When a Zn atom (bonded to 4 O at 1.92 to 2.03 Å) in low-density amorphous structure of InGaZnO$_4$ at 5.24 grams per cubic centimetre (defect-free, quenched sample 3) is calculated with r²SCAN (remark: such values missed their lab check; a learned potential made the glass; the sign means little, as η is near 1), the ⁶⁷Zn quadrupole coupling constant (C_Q) is 21.6 MHz and the quadrupole asymmetry parameter η is 0.99.